Q: What does r²SCAN+rVV10 with HSE06 band edges give for the monoclinic As2Se3 (010)/h-YInO3 (10-10) heterojunction?
A: The valence band discontinuity ΔE_v (positive if higher in the film) is 1.46 eV and the conduction band discontinuity ΔE_c (positive if higher in the film) is -0.15 eV.

Q: What does r²SCAN+rVV10 with HSE06 band edges give for the tetragonal SnO2 (100)/cubic CdTe (110) heterojunction?
A: The valence band discontinuity ΔE_v (positive if higher in the film) is -2.52 eV and the conduction band discontinuity ΔE_c (positive if higher in the film) is -0.96 eV.

Task: estimate the r²SCAN+rVV10 with HSE06 band edges result for Pnma LaRhO3(001) on P-43m Cu3TaSe4(110).
Answer: valence band discontinuity ΔE_v (positive if higher in the film) -0.70 eV and conduction band discontinuity ΔE_c (positive if higher in the film) -0.95 eV

Task: estimate the r²SCAN+rVV10 with HSE06 band edges result for P4/nmm SnO(001) on Pna21 CdP2(100).
Answer: valence band discontinuity ΔE_v (positive if higher in the film) 0.27 eV and conduction band discontinuity ΔE_c (positive if higher in the film) -1.60 eV